SOGGA11 gives Ta7W5 (space group Cmmm) a D(E) averaged from about 0.4 eV below to about 0.4 eV above EF of 0.855 states/eV per atom. r2SCAN+rVV10 gives Ti₈NiCu₃ (space group P4/mmm) a D(E) averaged from about 0.4 eV below to about 0.4 eV above EF of 0.671 states/eV per atom. PBEsol predicts that Sr₃Ca₃Pb₁₀ (space group C2) (same cell size and shape as Sr₃Ca₃Sn₁₀) has a D(E) averaged from about 0.4 eV below to about 0.4 eV above EF of 0.452 states/eV per atom. PBEsol predicts that ScCu₂Zn (space group P4/mmm) (P4/mmm configuration, 67% heteroatomic pairs) has a D(E) averaged from about 0.4 eV below to about 0.4 eV above EF of 0.689 states/eV per atom and a relative energy vs. Fm-3m ordering of 159.6 meV per atom. rVV10 gives C12H36Br2P4Tc (space group I-42m) a D(E) averaged from about 0.4 eV below to about 0.4 eV above EF of 0.056 states/eV per atom, a spin polarisation near the Fermi level of -83.76 % and a largest on-site spin moment of 0.699 μB. LDA predicts that Ni2Pd4Cu3Al3 (space group P3m1) (on the lattice of Ni2Pd4Cu3Sn3) has a D(E) averaged from about 0.4 eV below to about 0.4 eV above EF of 0.616 states/eV per atom. r2SCAN gives Y2Pd12BiAs (space group I4/mmm) a D(E) averaged from about 0.4 eV below to about 0.4 eV above EF of 0.464 states/eV per atom. r2SCAN+rVV10 predicts that Ru11Si5 (space group Pm-3m) has a D(E) averaged from about 0.4 eV below to about 0.4 eV above EF of 0.737 states/eV per atom, a spin polarisation near the Fermi level of -20.30 % and a largest on-site spin moment of 1.076 μB. r2SCAN predicts that monoclinic Nb₆C₅ has a D(E) averaged from about 0.4 eV below to about 0.4 eV above EF of 0.344 states/eV per atom, a VRH shear modulus G of 169.7 GPa, a Young's modulus (Voigt–Reuss–Hill average) of 414.6 GPa, a Poisson's ratio from the Hill-averaged bulk and shear moduli of 0.222, a polycrystalline P-wave velocity of 7.886 km/s and an aggregate shear-wave velocity VS of 4.717 km/s. r2SCAN gives CoPd₆Al (space group P4/mmm) (remark: not the ground state; doubtful) a D(E) averaged from about 0.4 eV below to about 0.4 eV above EF of 0.996 states/eV per atom. HSE06 predicts that Fe₃Ir₂PdNi₆ (space group Pmm2) (-2.4% (001) biaxial strain) has a D(E) averaged from about 0.4 eV below to about 0.4 eV above EF of 0.266 states/eV per atom, a spin polarisation near the Fermi level of 8.21 % and a largest on-site spin moment of 3.547 μB. HISS predicts that FePtNi₁₄ (space group Amm2) (ε_biax = -2.25% in the (100) plane, all other strains zero) has a D(E) averaged from about 0.4 eV below to about 0.4 eV above EF of 0.201 states/eV per atom, a spin polarisation near the Fermi level of 2.88 % and a largest on-site spin moment of 3.346 μB. r2SCAN gives CGe₁₃Si₂ (space group P3m1) (+2% (0001) biaxial strain) a D(E) averaged from about 0.4 eV below to about 0.4 eV above EF of 0.062 states/eV per atom, an elastic strain energy of 9.544 meV per atom and a mean in-plane stress (negative in compression) of 3.613 GPa. HSE06 predicts that CsCl-type CoSi (space group Pm-3m) (spins alternating (001) planes) has a D(E) averaged from about 0.4 eV below to about 0.4 eV above EF of 0.159 states/eV per atom and a largest on-site spin moment of 0.778 μB. r2SCAN+D3(BJ) gives Hf₅S₂Se₆Te₂ (space group P3m1) (-1.2% (0001) biaxial strain) a D(E) averaged from about 0.4 eV below to about 0.4 eV above EF of 0.184 states/eV per atom, an elastic strain energy of 3.441 meV per atom and a mean in-plane stress (negative in compression) of -1.761 GPa. GFN1-xTB (tight binding) predicts that Ge₇Si₆C (space group R3m) (under an applied pressure of 4 GPa) has a D(E) averaged from about 0.4 eV below to about 0.4 eV above EF of 0.100 states/eV per atom.